According to DFT-r2SCAN, Sc2MgFe in P4/mmm has a ⟨V_Bader⟩(Sc) of 13.9 Å³, a ⟨V_Bader⟩(Mg) of 23.2 Å³ and a ⟨V_Bader⟩(Fe) of 29.2 Å³.
According to DFT-r2SCAN, tetragonal YRuRh2C in P4/mmm has a ⟨V_Bader⟩(Y) of 13.1 Å³, a ⟨V_Bader⟩(Ru) of 16.8 Å³, a ⟨V_Bader⟩(Rh) of 16.8 Å³ and a ⟨V_Bader⟩(C) of 7.8 Å³.
According to DFT-r2SCAN, WMoC2 in Imm2 has a ⟨V_Bader⟩(W) of 11.4 Å³, a ⟨V_Bader⟩(Mo) of 11.2 Å³ and a ⟨V_Bader⟩(C) of 9.5 Å³.
At the r2SCAN+rVV10 level, tetragonal Ag3SiTe4 in I-42m shows a ⟨V_Bader⟩(Ag) of 24.7 Å³, a ⟨V_Bader⟩(Si) of 16.9 Å³ and a ⟨V_Bader⟩(Te) of 37.2 Å³.
According to DFT-r2SCAN, AST-type silica in Fm-3m has a ⟨V_Bader⟩(Si) of 2.7 Å³ and a ⟨V_Bader⟩(O) of 18.4 Å³.
According to DFT-r2SCAN, orthorhombic YPd4P2 in Pnma has a ⟨V_Bader⟩(Y) of 14.8 Å³, a ⟨V_Bader⟩(Pd) of 17.2 Å³ and a ⟨V_Bader⟩(P) of 15.5 Å³.
At the DFT-r2SCAN level, LiBi3O4Cl2 in Amm2 shows a ⟨V_Bader⟩(Li) of 3.7 Å³, a ⟨V_Bader⟩(Bi) of 19.6 Å³, a ⟨V_Bader⟩(O) of 14.2 Å³ and a ⟨V_Bader⟩(Cl) of 30.5 Å³.
At the r2SCAN+rVV10 level, cotunnite-type stannous chloride in Pnma shows a ⟨V_Bader⟩(Sn) of 22.7 Å³ and a ⟨V_Bader⟩(Cl) of 27.9 Å³.
According to DFT-r2SCAN, tetragonal YPdSn2 in P4/nmm has a ⟨V_Bader⟩(Y) of 16.2 Å³, a ⟨V_Bader⟩(Pd) of 20.5 Å³ and a ⟨V_Bader⟩(Sn) of 27.9 Å³.
At the DFT-r2SCAN level, WRh2Pd in Pmmn shows a ⟨V_Bader⟩(W) of 13.4 Å³, a ⟨V_Bader⟩(Rh) of 14.7 Å³ and a ⟨V_Bader⟩(Pd) of 14.4 Å³.
According to DFT-r2SCAN, rhombohedral LaAgO2 in R-3m has a ⟨V_Bader⟩(Ag) of 27.8 Å³, a ⟨V_Bader⟩(La) of 19.5 Å³ and a ⟨V_Bader⟩(O) of 15.2 Å³.
At the DFT-r2SCAN level, TiNi6In in P-6m2 shows a ⟨V_Bader⟩(Ti) of 9.4 Å³, a ⟨V_Bader⟩(Ni) of 12.2 Å³ and a ⟨V_Bader⟩(In) of 13.7 Å³.
According to DFT-r2SCAN, orthorhombic AuGeTe in Pca21 has a ⟨V_Bader⟩(Au) of 23.2 Å³, a ⟨V_Bader⟩(Ge) of 18.6 Å³ and a ⟨V_Bader⟩(Te) of 28.8 Å³.
According to r2SCAN+U, monoclinic LiNiOF2 in P21/c has a ⟨V_Bader⟩(Li) of 2.8 Å³, a ⟨V_Bader⟩(Ni) of 9.1 Å³, a ⟨V_Bader⟩(O) of 11.1 Å³ and a ⟨V_Bader⟩(F) of 12.5 Å³.
According to DFT-r2SCAN, boralsilite (Al16Si2B6O37) has a ⟨V_Bader⟩(Al) of 3.3 Å³, a ⟨V_Bader⟩(Si) of 2.7 Å³, a ⟨V_Bader⟩(B) of 1.5 Å³ and a ⟨V_Bader⟩(O) of 14.6 Å³.
At the DFT-r2SCAN level, cubic Ba2MgSbO6 in Fm-3m shows a ⟨V_Bader⟩(Ba) of 21.5 Å³, a ⟨V_Bader⟩(Mg) of 4.7 Å³, a ⟨V_Bader⟩(Sb) of 8.6 Å³ and a ⟨V_Bader⟩(O) of 13.5 Å³.
At the DFT-r2SCAN level, Hf2Pd2GaBi in I-42d shows a ⟨V_Bader⟩(Hf) of 15.6 Å³, a ⟨V_Bader⟩(Pd) of 23.1 Å³, a ⟨V_Bader⟩(Ga) of 19.2 Å³ and a ⟨V_Bader⟩(Bi) of 27.9 Å³.
At the DFT-r2SCAN level, tetragonal Sc5Si2Sb in I4/mcm shows a ⟨V_Bader⟩(Sc) of 13.9 Å³, a ⟨V_Bader⟩(Si) of 28.4 Å³ and a ⟨V_Bader⟩(Sb) of 39.8 Å³.
At the r2SCAN+U+rVV10 level, monoclinic CoBr2·6H2O in C2/m shows a ⟨V_Bader⟩(Co) of 9.9 Å³, a ⟨V_Bader⟩(O) of 17.3 Å³, a ⟨V_Bader⟩(H) of 2.0 Å³ and a ⟨V_Bader⟩(Br) of 35.9 Å³.
According to DFT-r2SCAN, orthorhombic Zr3Cu4Si4 in Immm has a ⟨V_Bader⟩(Zr) of 14.3 Å³, a ⟨V_Bader⟩(Cu) of 14.4 Å³ and a ⟨V_Bader⟩(Si) of 16.6 Å³.
According to DFT-r2SCAN, rhombohedral K2ScTe3O12 in R-3m has a ⟨V_Bader⟩(K) of 23.5 Å³, a ⟨V_Bader⟩(Sc) of 8.2 Å³, a ⟨V_Bader⟩(Te) of 8.4 Å³ and a ⟨V_Bader⟩(O) of 15.7 Å³.
According to DFT-r2SCAN, MgZn in Pnma has a ⟨V_Bader⟩(Mg) of 7.0 Å³ and a ⟨V_Bader⟩(Zn) of 28.4 Å³.
According to r2SCAN+rVV10, C10H12N2O7 in P1 has a ⟨V_Bader⟩(C) of 7.7 Å³, a ⟨V_Bader⟩(H) of 3.9 Å³, a ⟨V_Bader⟩(O) of 16.5 Å³ and a ⟨V_Bader⟩(N) of 13.0 Å³.
According to r2SCAN+rVV10, monoclinic Tl2CaBr8 in C2/m has a ⟨V_Bader⟩(Tl) of 24.0 Å³, a ⟨V_Bader⟩(Ca) of 13.9 Å³ and a ⟨V_Bader⟩(Br) of 39.4 Å³.